Simulation summary

Formula  Case  Functional  Remark  Result
4H-SiC (P63mc) with a substitutional Mg concentration of 3.0×10²¹/cm³ (6.25% of C lattice sites)  periodic array of neutral dopants, site beside 4 Si (quasi-cubic), at the undoped r2SCAN lattice, site symmetry 1, no spin-orbit coupling  r²SCAN  not checked against measurements; the structure may be peculiar to so small a cell; another form is close in energy, and other methods may prefer it; the conduction band edge is ill-defined  dopant-induced shift of the lowest CBM sublevel -0.536 eV; CB-edge spectral weight in the lowest split level 8 %; doping-induced shift of the second-lowest level of the split conduction band edge -0.151 eV; spectral weight of the second-lowest level of the split conduction band edge 23 %; energy shift upon doping of the third-lowest level of the split conduction band minimum -0.058 eV; share of spectral weight in the third-lowest sublevel of the split CBM 13 %
4H-SiC:Te (P63mc, 0.781% of C sites, [Te] = 3.8×10²⁰ cm⁻³)  q = 0 dopants repeated periodically, hexagonal site bonded to 4 Si, r2SCAN lattice constants of the undoped host, Cₛ site symmetry, spin-orbit omitted  LAK on r2SCAN geometries  not checked against measurements; another form is close in energy, and other methods may prefer it  dopant-induced shift of the lowest CBM sublevel -1.010 eV; CB-edge spectral weight in the lowest split level 7 %; doping-induced shift of the second-lowest level of the split conduction band edge -0.098 eV; spectral weight of the second-lowest level of the split conduction band edge 18 %; energy shift upon doping of the third-lowest level of the split conduction band minimum -0.018 eV; share of spectral weight in the third-lowest sublevel of the split CBM 62 %
InP (F-43m) with F on 3.12% of the P sites (6.1×10²⁰ cm⁻³)  periodic array of neutral dopants, at the undoped r2SCAN+rVV10 lattice, site symmetry mm2, no spin-orbit coupling  HSE06 on r2SCAN geometries  not checked against measurements; another form is close in energy, and other methods may prefer it  dopant-induced shift of the lowest CBM sublevel -1.989 eV; CB-edge spectral weight in the lowest split level 9 %; doping-induced shift of the second-lowest level of the split conduction band edge 0.168 eV; spectral weight of the second-lowest level of the split conduction band edge 82 %
MgZnO2 in space group Pmc2₁ doped to 1.3×10²¹ cm⁻³ with W on the Zn sublattice (6.25% of sites)  ordered alloy, periodic array of neutral dopants, at the undoped r2SCAN lattice, site symmetry 1, no spin-orbit coupling  LAK on r2SCAN geometries  not checked against measurements; another form is close in energy, and other methods may prefer it; the conduction band edge is ill-defined  doping-induced shift ΔE of the lowest sublevel of the split CB edge for minority-spin electrons -0.902 eV; share of the minority-spin CBM spectral weight carried by the lowest split level 40 %; shift of the second-lowest minority-spin CBM-derived level upon doping 0.508 eV; minority-spin spectral weight of the second-lowest level of the split conduction band edge 54 %
Sb-doped 2H-WS2 (P63/mmc) with 2.08% of S sites substituted (7.7×10²⁰ cm⁻³)  bulk layered structure, periodically repeated neutral impurities, r2SCAN+rVV10 lattice of the pure host, spin-orbit coupling not included  HSE06 on r2SCAN+rVV10 geometries  not checked against measurements  dopant-induced shift of the lowest CBM sublevel -0.006 eV; CB-edge spectral weight in the lowest split level 88 %; doping-induced shift of the second-lowest level of the split conduction band edge 0.117 eV; spectral weight of the second-lowest level of the split conduction band edge 9 %
4H-SiC (P63mc) with a substitutional V concentration of 1.3×10²¹/cm³ (2.78% of Si lattice sites)  periodically repeated neutral dopants, k site coordinated by 4 C, r2SCAN lattice constants of the pristine host, site symmetry m, no SOC  HSE06 on r2SCAN geometries  not checked against measurements; another form is close in energy, and other methods may prefer it  doping-induced shift ΔE of the lowest sublevel of the split CB edge for minority-spin electrons -0.180 eV; share of the minority-spin CBM spectral weight carried by the lowest split level 49 %; shift of the second-lowest minority-spin CBM-derived level upon doping 0.047 eV; minority-spin spectral weight of the second-lowest level of the split conduction band edge 31 %; minority-spin shift of the third-lowest conduction-band-edge sublevel upon doping 0.257 eV; spectral weight of the third-lowest level into which the conduction band edge splits, minority spin 13 %
2H-MoS2 (P63/mmc) with F on 1% of the S sites (3.7×10²⁰ cm⁻³)  bulk layered crystal, periodic array of neutral dopants, at the undoped r2SCAN+rVV10 lattice, site symmetry m, no spin-orbit coupling  r2SCAN on r2SCAN+rVV10 geometries  not checked against measurements; another form is close in energy, and other methods may prefer it  change in energy on doping of the lowest component of the split majority-spin conduction band edge -0.019 eV; spectral weight of the lowest sublevel of the split conduction band edge (majority spin) 72 %; shift of the second-lowest majority-spin component of the split CBM relative to the undoped CBM 0.031 eV; share of spectral weight in the second-lowest sublevel of the split CBM, majority spin 16 %
zinc-blende SiC (3C, F-43m) with 3.12% S substitution on the Si sublattice (1.5×10²¹ dopants/cm³)  periodic doping, neutral charge state, lattice vectors held at pristine r2SCAN values, 3m symmetry at the dopant, SOC off  HSE06 on r2SCAN geometries  not checked against measurements  dopant-induced shift of the lowest CBM sublevel -1.175 eV; CB-edge spectral weight in the lowest split level 11 %; doping-induced shift of the second-lowest level of the split conduction band edge 0.045 eV; spectral weight of the second-lowest level of the split conduction band edge 66 %; energy shift upon doping of the third-lowest level of the split conduction band minimum 0.514 eV; share of spectral weight in the third-lowest sublevel of the split CBM 13 %
diamond (Fd-3m) with 1.56% of the C atoms replaced by Bi (2.8×10²¹ cm⁻³)  periodically repeated neutral dopants, lattice constants fixed at the undoped r2SCAN values, no SOC  HSE06 on r2SCAN geometries  not checked against measurements  dopant-induced shift of the lowest CBM sublevel -0.367 eV; CB-edge spectral weight in the lowest split level 38 %; doping-induced shift of the second-lowest level of the split conduction band edge -0.231 eV; spectral weight of the second-lowest level of the split conduction band edge 46 %; energy shift upon doping of the third-lowest level of the split conduction band minimum 0.298 eV; share of spectral weight in the third-lowest sublevel of the split CBM 7 %
cubic BN (F-43m) with Se/(Se+N) = 3.12% (2.7×10²¹ cm⁻³)  periodically repeated neutral dopants, lattice constants fixed at the undoped r2SCAN values, no SOC  LAK on r2SCAN geometries  not checked against measurements  dopant-induced shift of the lowest CBM sublevel -0.575 eV; CB-edge spectral weight in the lowest split level 32 %; doping-induced shift of the second-lowest level of the split conduction band edge -0.121 eV; spectral weight of the second-lowest level of the split conduction band edge 66 %
Mo-doped cubic SrTiO3 (Pm-3m) with 3.7% of the Ti sites substituted (6.2×10²⁰ cm⁻³)  periodic array of neutral dopants, at the undoped r2SCAN lattice, site symmetry 4/mmm, no spin-orbit coupling  LAK on r2SCAN geometries  not checked against measurements; another form is close in energy, and other methods may prefer it; the conduction band edge is ill-defined  change in energy on doping of the lowest component of the split majority-spin conduction band edge -0.643 eV; spectral weight of the lowest sublevel of the split conduction band edge (majority spin) 18 %; shift of the second-lowest majority-spin component of the split CBM relative to the undoped CBM -0.238 eV; share of spectral weight in the second-lowest sublevel of the split CBM, majority spin 16 %; doping shift of the third-lowest level of the split conduction-band edge in the majority-spin channel 0.044 eV; spectral weight of the third-lowest level into which the conduction band edge splits, majority spin 59 %
bulk InSb (F-43m) in which 3.12% of the antimony sites are occupied by selenium (impurity density 4.5×10²⁰ cm⁻³)  periodic dopant array, charge state q = 0, cell fixed to the undoped r2SCAN+rVV10 lattice, no SOC  HSE06 on r2SCAN geometries  not checked against measurements  dopant-induced shift of the lowest CBM sublevel -0.194 eV; CB-edge spectral weight in the lowest split level 89 %; doping-induced shift of the second-lowest level of the split conduction band edge 0.523 eV; spectral weight of the second-lowest level of the split conduction band edge 8 %
2H-WSe2 (P63/mmc) with O on 2.08% of the Se sites (6.7×10²⁰ cm⁻³)  bulk layered crystal, periodic array of neutral dopants, at the undoped r2SCAN+rVV10 lattice, no spin-orbit coupling  r2SCAN on r2SCAN+rVV10 geometries  not checked against measurements  dopant-induced shift of the lowest CBM sublevel 0.021 eV; CB-edge spectral weight in the lowest split level 71 %; doping-induced shift of the second-lowest level of the split conduction band edge 0.069 eV; spectral weight of the second-lowest level of the split conduction band edge 13 %; energy shift upon doping of the third-lowest level of the split conduction band minimum 0.130 eV; share of spectral weight in the third-lowest sublevel of the split CBM 11 %
bulk InSb (F-43m) in which 1.56% of the indium sites are occupied by silicon (impurity density 2.3×10²⁰ cm⁻³)  periodic dopant array, charge state q = 0, cell fixed to the undoped r2SCAN+rVV10 lattice, no SOC  LAK on r2SCAN geometries  not checked against measurements  dopant-induced shift of the lowest CBM sublevel -0.103 eV; CB-edge spectral weight in the lowest split level 89 %; doping-induced shift of the second-lowest level of the split conduction band edge 0.415 eV; spectral weight of the second-lowest level of the split conduction band edge 9 %
ZnO (P63mc) with Tl on 6.25% of the Zn sites (2.6×10²¹ cm⁻³)  periodic array of neutral dopants, at the undoped r2SCAN lattice, no spin-orbit coupling  HSE06 on r2SCAN geometries  not checked against measurements; its carriers are neither clearly free nor bound; the conduction band edge is ill-defined  change in energy on doping of the lowest component of the split majority-spin conduction band edge -1.299 eV; spectral weight of the lowest sublevel of the split conduction band edge (majority spin) 70 %; shift of the second-lowest majority-spin component of the split CBM relative to the undoped CBM 1.372 eV; share of spectral weight in the second-lowest sublevel of the split CBM, majority spin 27 %
MgZnO2 (Pmc21) with Nb on 12.5% of the Zn sites (2.6×10²¹ cm⁻³)  ordered alloy, periodic array of neutral dopants, at the undoped r2SCAN lattice, site symmetry m, no spin-orbit coupling  r²SCAN  not checked against measurements; the host is distorted throughout the cell; another form is close in energy, and other methods may prefer it; the conduction band edge is ill-defined  doping-induced shift ΔE of the lowest sublevel of the split CB edge for minority-spin electrons -0.776 eV; share of the minority-spin CBM spectral weight carried by the lowest split level 55 %; shift of the second-lowest minority-spin CBM-derived level upon doping 1.358 eV; minority-spin spectral weight of the second-lowest level of the split conduction band edge 31 %
Re_Hf-doped HfS2 (P-3m1) at 4.17% site fraction, 6.2×10²⁰ Re/cm³  bulk layered structure, periodically repeated neutral impurities, r2SCAN+rVV10 lattice of the pure host, spin-orbit coupling not included  r2SCAN on r2SCAN+rVV10 geometries  not checked against measurements  doping-induced shift ΔE of the lowest sublevel of the split CB edge for minority-spin electrons -0.157 eV; share of the minority-spin CBM spectral weight carried by the lowest split level 64 %; shift of the second-lowest minority-spin CBM-derived level upon doping 0.091 eV; minority-spin spectral weight of the second-lowest level of the split conduction band edge 27 %
Zr-doped Zn2SnO4 (P4122), 12.5% Zr_Zn, 3.1×10²¹ cm⁻³  charge-neutral periodic doping, site bonded to 4 oxygen atoms, cell fixed to the undoped r2SCAN lattice, dopant site symmetry 1, no spin-orbit interaction  r²SCAN  not checked against measurements; the host is distorted throughout the cell; another form is close in energy, and other methods may prefer it; the conduction band edge is ill-defined  dopant-induced shift of the lowest CBM sublevel -1.018 eV; CB-edge spectral weight in the lowest split level 43 %; doping-induced shift of the second-lowest level of the split conduction band edge 1.127 eV; spectral weight of the second-lowest level of the split conduction band edge 35 %
N-doped 2H-MoTe2 (P63/mmc) with 2.08% of Te sites substituted (5.4×10²⁰ cm⁻³)  bulk layered structure, periodically repeated neutral impurities, r2SCAN+rVV10 lattice of the pure host, spin-orbit coupling not included  LAK on r2SCAN+rVV10 geometries  not checked against measurements; its carriers are neither clearly free nor bound  doping-induced shift ΔE of the lowest sublevel of the split CB edge for minority-spin electrons 0.040 eV; share of the minority-spin CBM spectral weight carried by the lowest split level 56 %; shift of the second-lowest minority-spin CBM-derived level upon doping 0.150 eV; minority-spin spectral weight of the second-lowest level of the split conduction band edge 27 %
β-phase Ga2O3 (C2/m) at a doping level of 3.2×10²¹ cm⁻³ (As substituting for 8.33% of the Ga atoms)  periodically repeated neutral dopants, site with 6 O neighbors and point symmetry m, r2SCAN lattice constants of the pristine host, no SOC  TASK on r2SCAN geometries  not checked against measurements; the conduction band edge is ill-defined  dopant-induced shift of the lowest CBM sublevel -2.637 eV; CB-edge spectral weight in the lowest split level 28 %; doping-induced shift of the second-lowest level of the split conduction band edge 0.573 eV; spectral weight of the second-lowest level of the split conduction band edge 69 %
crystalline SiGe (F-43m) containing 6.25 Mn_Ge impurities per hundred Ge sites (1.5×10²¹ cm⁻³)  ordered alloy, periodic dopants in charge state q = 0, undoped lattice parameters from r2SCAN, w/o SOC  LAK on r2SCAN geometries  not checked against measurements; its carriers are neither clearly free nor bound  doping-induced shift ΔE of the lowest sublevel of the split CB edge for minority-spin electrons -0.155 eV; share of the minority-spin CBM spectral weight carried by the lowest split level 66 %; shift of the second-lowest minority-spin CBM-derived level upon doping 0.637 eV; minority-spin spectral weight of the second-lowest level of the split conduction band edge 18 %
bulk ZnTe (F-43m) in which 1.56% of the tellurium sites are occupied by bromine (impurity density 2.8×10²⁰ cm⁻³)  periodic dopant array, charge state q = 0, cell fixed to the undoped r2SCAN+rVV10 lattice, no SOC  TASK on r2SCAN geometries  not checked against measurements  dopant-induced shift of the lowest CBM sublevel -0.167 eV; CB-edge spectral weight in the lowest split level 66 %; doping-induced shift of the second-lowest level of the split conduction band edge 0.119 eV; spectral weight of the second-lowest level of the split conduction band edge 30 %
crystalline SiGe (F-43m) containing 6.25 Se_Si impurities per hundred Si sites (1.5×10²¹ cm⁻³)  long-range-ordered alloy, periodic impurities in the neutral charge state, lattice vectors from r2SCAN before doping, defect point group -43m, SOC off  TASK on r2SCAN geometries  not checked against measurements; its carriers are neither clearly free nor bound; the conduction band edge is ill-defined  dopant-induced shift of the lowest CBM sublevel -0.439 eV; CB-edge spectral weight in the lowest split level 49 %; doping-induced shift of the second-lowest level of the split conduction band edge 0.139 eV; spectral weight of the second-lowest level of the split conduction band edge 44 %
2H-WS2 (P63/mmc) with F on 2.08% of the S sites (7.7×10²⁰ cm⁻³)  bulk layered crystal, periodic array of neutral dopants, at the undoped r2SCAN+rVV10 lattice, site symmetry m, no spin-orbit coupling  LAK on r2SCAN+rVV10 geometries  not checked against measurements; another form is close in energy, and other methods may prefer it  change in energy on doping of the lowest component of the split majority-spin conduction band edge -0.075 eV; spectral weight of the lowest sublevel of the split conduction band edge (majority spin) 26 %; shift of the second-lowest majority-spin component of the split CBM relative to the undoped CBM 0.007 eV; share of spectral weight in the second-lowest sublevel of the split CBM, majority spin 54 %; doping shift of the third-lowest level of the split conduction-band edge in the majority-spin channel 0.161 eV; spectral weight of the third-lowest level into which the conduction band edge splits, majority spin 14 %